Q: What does r2SCAN+rVV10//rev-vdW-DF2 give for the elementary step CH2C(C)CH* + O* → CHC(C)CH* + OH* on Mo(111) (remark: the same calculation in rev-vdW-DF2 missed its lab check)?
A: The activation barrier with respect to the separately adsorbed reactants is 1.72 eV.

Q: What does DFT (r2SCAN) give for an O atom (neighbours Zn at 1.97 Å (which has 4 O), In at 2.13 Å (5 O), In at 2.20 Å (4 O), In at 2.25 Å (6 O); 3.09 Å from the defect) at an O vacancy holding one H (charge 0; as H on metal; the missing O was bonded to 2 In and 1 Zn; nearest metals Zn at 1.8 Å, In at 2.1 Å, In at 2.4 Å, Zn at 2.9 Å and Ga at 3.6 Å) in a-In–Ga–Zn–O with cation ratio In:Ga:Zn = 2:1:2 (remark: not checked against measurements; a learned potential made the glass; this form is never the stable one in HSE06)?
A: The ¹⁷O isotropic hyperfine coupling constant is -78.0 MHz, the smallest-magnitude principal value of the ¹⁷O hyperfine tensor is -57.0 MHz, the ¹⁷O hyperfine principal value (intermediate in magnitude) is -57.0 MHz and the principal ¹⁷O hyperfine coupling constant of largest magnitude is -119 MHz.

Task: estimate the r2SCAN+rVV10 result for the reaction NH2(g) + H* → NH3(g) (abstraction by a radical) at a surface Si atom on hydrogen-terminated 4H-SiC(0001) surface (cell area 0.98 nm²).
Answer: saddle-point distance R(N···H) of the bond formed in the reaction 1.68 Å and TS bond length of the scissile Si-H bond 1.55 Å

Q: What does transition-state theory on r2SCAN+rVV10 give for the etch step (*Si)3SiH + HF(g) → (*Si)3SiF + H2(g) (HF replacing H) on Si(111) with one H bonded to every outermost Si atom (1.15 nm² supercell) (remark: this method missed its lab check on barriers)?
A: The common logarithm of the reaction frequency per free site in s⁻¹ at 25 °C, gas supplied at 1 Torr is -15.8, the common logarithm of the reaction frequency per free site in s⁻¹ at 250 °C, gas supplied at 1 Torr is -7.5, the common logarithm of the reaction frequency per free site in s⁻¹ at 600 °C, gas supplied at 1 Torr is -3.1 and the lg(k/s⁻¹) at 25 °C, reactant already adsorbed is -9.0.

Task: estimate the r2SCAN molecular dynamics result for one impact of a neutral 25 eV Ar atom on fluorinated (-111) surface of monoclinic HfO2 with 18.3 fluorine atoms per square nanometer (normal incidence, impact parameters 1.14 Å to F (1.0 Å above the surface) and 1.30 Å to Hf (0.5 Å below), slab at 0 K, depth measured from the topmost host atom, positive inward) (remark: one trajectory, not a mean).
Answer: slab kinetic energy at 212.1 fs 8.70 eV

Task: estimate the PBEsol on r2SCAN+rVV10 geometries result for Y-doped rutile TiO2 with 2 Y replacing Ti and 1 O vacancy per 8 formula units (lowest-energy configuration found, (001) film under 0% biaxial strain, space group Imm2, ideal rutile axes with a ≤ b) (remark: not checked against measurements).
Answer: mean O Born charge Z* parallel to a -2.60 e, average Born effective charge of O along the b axis -2.60 e and site-averaged BEC of O along c -2.99 e

Task: estimate the rev-vdW-DF2 with spin-orbit coupling result for a 5-layer stack of WS2 in AbA BcB AbA BcB CbC stacking (sites lettered from the bottom, anions in capitals) (remark: not checked against measurements).
Answer: valence-band maximum (VBM) at Γ vs. vacuum above the slab -5.377 eV, VBM weight on layer 1 from the bottom 6 %, VBM weight on layer 2 from the bottom 26 %, VBM weight on layer 3 from the bottom 34 %, VBM weight on layer 4 from the bottom 27 % and VBM weight on layer 5 from the bottom 6 %

Task: estimate the r2SCAN+rVV10//rev-vdW-DF2 result for the dissociation step SiCl2SiCl3(a) → SiCl3(a) + SiCl2(a) on the Si-terminated C49-TiSi2(021) slab (bulk cell with a < c < b) (remark: not checked against measurements).
Answer: ΔE_rxn (species adsorbed separately) -0.71 eV

Q: What does optB88-vdW//rev-vdW-DF2 give for CNH2* → CNH* + H* on Si/Ti-terminated Ti5Si3(0001) (remark: the same calculation in rev-vdW-DF2 missed its lab check; the program warned about an electronic state; the barrier may be too low, as DFT didn't follow the whole path)?
A: The activation barrier relative to the adsorbed reactant is 0.88 eV.

Q: What does B2GP-PLYP-D3(BJ)//ωB97X-D3(BJ) give for the gas-phase dissociative electron attachment e⁻ + SiMe3(vinyl) → SiMe3 + C2H3⁻ (remark: not checked against measurements)?
A: The E_th (thermochemical, 0 K) is 3.66 eV.

Q: What does rev-vdW-DF2 give for the cyclo-C(CH2CH3)(SiCl2)CHCHCHCH adsorption structure on NiSi(111) with Ni/Si surface termination?
A: The net Bader charge of the adsorbate is -1.30 e, the adsorbate-induced work function change, one adsorbate per 1.54 nm² is -0.39 eV and the top harmonic vibrational frequency of the adsorbed species is 3098 1/cm.

Q: What does RPBE on r2SCAN geometries give for Zr-site Mo in amorphous Ru50Zr50 (mean across local environments, one per site) (remark: not checked against measurements; a learned potential made the glass; only 1 site gave a value; sites were chosen for an easy hop of the host's atom)?
A: The E_bind to an adjacent Zr vacancy (> 0 for attraction) is -0.14 eV and the energy barrier for hopping into an adjacent Zr vacancy is 0.62 eV.